We ran HSE06 on Au$_{\mathrm{Cr}}$ in L12 CrPt$_{3}$ (Pm-3m) (25% Au) and found that its electronic density of states near the Fermi level (within about 0.4 eV) is 0.660 states/eV per atom, its near-E$_{F}$ spin polarization is 21.32 %, its cell spin magnetic moment is 12.73 Bohr magnetons and its highest spin magnetic moment among all atomic sites is 3.359 Bohr magnetons.
We ran rev-vdW-DF2 on a sheet of 12H-CdI2 (P-3m1) (3 layers) and found that its E$_{vac}$ − E$_{CBM}$ is 4.28 eV.
When the (11-20) surface of MgZn3Se3Te (P3m1) (4.1 Å film) is calculated with GGA-PBEsol, the surface energy γ is 0.31 J m⁻².
We ran GGA-PBEsol on Ru$_{3}$Rh$_{2}$Co$_{7}$ (P3m1) and found that its bulk elastic modulus is 259 GPa.